ωB97M-V//ωB97X-D3(BJ) predicts that gaseous Bi(vinyl)2⁺ (cation of: divinylbismuth) has a spin multiplicity of the ground state of 1. ωB97M-V//ωB97X-D3(BJ) predicts that gaseous Mn(O2CH)⁺ (cation of: (formato)manganese) has a spin multiplicity of the ground state of 6. ωB97M-V//ωB97X-D3(BJ) predicts that gaseous WO(NH2)2⁻ (anion of: diamidooxotungsten) has a spin multiplicity of the ground state of 2. ωB97M-V//PBE0-D3(BJ) gives gaseous AuF a ground-state spin multiplicity of 1. ωB97M-V//PBE0-D3(BJ) gives gaseous Co(dmp)3 (dmp: 3-dimethylaminopropyl) (remark: a ground state's spin is unsure) a ground-state spin multiplicity of 1. ωB97M-V//ωB97X-D3(BJ) gives gaseous V(OiPr)2 (name: diisopropoxovanadium) a spin multiplicity of the ground state of 4. ωB97M-V//ωB97X-D3(BJ) predicts that gaseous HfCp2⁻ (anion of: bis(cyclopentadienyl)hafnium) (remark: more diffuse functions might bind the anion more) has a spin multiplicity of the ground state of 4. ωB97M-V//ωB97X-D3(BJ) predicts that gaseous MoCpH2 (name: (cyclopentadienyl)dihydridomolybdenum) has a spin multiplicity of the ground state of 4. ωB97M-V//ωB97X-D3(BJ) gives gaseous MoCp2(NH2)⁻ (anion of: amidobis(cyclopentadienyl)molybdenum) a spin multiplicity of the ground state of 1. ωB97M-V//ωB97X-D3(BJ) gives gaseous ReS3⁻ (anion of: rhenium trisulfide) a spin multiplicity of the ground state of 1. ωB97M-V//PBE0-D3(BJ) gives gaseous Ru(cod)(CO)3 (cod: 1,5-cyclooctadiene) a ground-state spin multiplicity of 1. ωB97M-V//PBE0-D3(BJ) gives gaseous ReCp(CO)3 a ground-state spin multiplicity of 1. ωB97M-V//ωB97X-D3(BJ) gives gaseous W(OB(OSiH3)2)Cl4 a ground-state spin multiplicity of 2. ωB97M-V//ωB97X-D3(BJ) predicts that gaseous MoH(CO) (name: carbonylhydridomolybdenum) has a spin multiplicity of the ground state of 6. ωB97M-V//ωB97X-D3(BJ) gives gaseous BiO⁻ (anion of: bismuth monoxide) a spin multiplicity of the ground state of 3. ωB97M-V//ωB97X-D3(BJ) predicts that gaseous Ta(NH2)2 (name: diamidotantalum) has a spin multiplicity of the ground state of 2. ωB97M-V//ωB97X-D3(BJ) predicts that gaseous Hf(MeCp)2 (name: bis(methylcyclopentadienyl)hafnium) (remark: a ground state's spin is unsure) has a spin multiplicity of the ground state of 3. ωB97M-V//ωB97X-D3(BJ) predicts that gaseous ReH4⁺ (cation of: rhenium tetrahydride) has a spin multiplicity of the ground state of 3. ωB97M-V//ωB97X-D3(BJ) gives gaseous Ir(hfac)(C2H4)2⁺ (cation of: bis(ethylene)(hexafluoroacetylacetonato)iridium) a spin multiplicity of the ground state of 2. ωB97M-V//PBE0-D3(BJ) predicts that gaseous RhCp(CO)(PEt3) has a ground-state spin multiplicity of 1. ωB97M-V//PBE0-D3(BJ) gives gaseous Fe(allyl)2 a ground-state spin multiplicity of 3. ωB97M-V//PBE0-D3(BJ) gives gaseous TiF3 a ground-state spin multiplicity of 2. ωB97M-V//ωB97X-D3(BJ) gives gaseous SeOBr⁻ (anion of: bromooxoselenium) (remark: a ground state's spin is unsure) a spin multiplicity of the ground state of 3. ωB97M-V//ωB97X-D3(BJ) predicts that gaseous SnH2(NMe2)⁺ (cation of: (dimethylamido)dihydridotin) has a spin multiplicity of the ground state of 1. ωB97M-V//ωB97X-D3(BJ) predicts that gaseous Sb(CF3)2⁺ (rearranged, cation of: bis(trifluoromethyl)antimony) has a spin multiplicity of the ground state of 1. ωB97M-V//PBE0-D3(BJ) predicts that gaseous MoCl5(PMe3) has a ground-state spin multiplicity of 2. ωB97M-V//ωB97X-D3(BJ) predicts that gaseous Ti(CH3NCH2)(N(CH3)2)3 has a ground-state spin multiplicity of 2. ωB97M-V//ωB97X-D3(BJ) predicts that gaseous NbO(OMe)2⁻ (anion of: dimethoxooxoniobium) has a spin multiplicity of the ground state of 1. ωB97M-V//PBE0-D3(BJ) predicts that gaseous Cu(hfac)2(AsH3) (hfac: hexafluoroacetylacetonato) has a ground-state spin multiplicity of 2. ωB97M-V//ωB97X-D3(BJ) predicts that gaseous RuF2Cl2⁻ (anion of: dichlorodifluororuthenium) has a spin multiplicity of the ground state of 4. ωB97M-V//ωB97X-D3(BJ) predicts that gaseous LuCl⁻ (anion of: lutetium monochloride) (remark: more diffuse functions might bind the anion more) has a spin multiplicity of the ground state of 2. ωB97M-V//ωB97X-D3(BJ) predicts that gaseous Ti(NMe2)2⁺ (cation of: bis(dimethylamido)titanium) has a spin multiplicity of the ground state of 2.